First-principles data

[DFT (r2SCAN)] antifluorite Rb2Te (Fm-3m): volume per atom = 52.1 Å³ per atom